Calculated properties

formula  symmetry  system  method  remark  result
alpha-Al2O3  R-3c  N on O's site next to Zr on Al's site, in its lowest form at each charge  DD-r2SCAN  not checked against measurements  relaxation volume for q = -1, EF at the VBM 15.1 Å³; relaxation volume of the defect with charge -1, electron chemical potential at the CBM 7.1 Å³
monoclinic HfO2  P21/c  zirconium dopant on a hafnium site adjacent to a copper interstitial (Zr(Hf)–Cu(i)), lowest-energy configuration for each charge state  DD-r2SCAN  not checked against measurements  relaxation volume for q = -1, EF at the VBM 13.3 Å³; relaxation volume of the defect with charge -1, electron chemical potential at the CBM 12.1 Å³; sensitivity of the defect formation energy to biaxial tensile strain in the (001) plane, charge state -1, electron chemical potential at the VBM -209 meV/%; strain derivative of the defect formation energy under uniaxial tension along [100], charge state -1, Fermi level at the VBM -154 meV/%
4H-SiC  P63mc  carbon antisite on the silicon site adjacent to a carbon antisite on the silicon site (C(Si)–C(Si)), lowest-energy configuration for each charge state  DD-r2SCAN  not checked against measurements  relaxation volume for q = +2, EF at the VBM -14.9 Å³; relaxation volume of the defect with charge +2, electron chemical potential at the CBM -13.9 Å³; sensitivity of the defect formation energy to biaxial tensile strain in the (001) plane, charge state +2, electron chemical potential at the VBM 301 meV/%; minimum ∂E_form/∂ε over orientations, uniaxial tension along [100] with lateral relaxation, charge state +2, Fermi level at Ev 24 meV/%; max ∂E_form/∂ε for [100] uniaxial stress, tension positive, maximum taken over orientations, charge state q = +2, εF = VBM 199 meV/%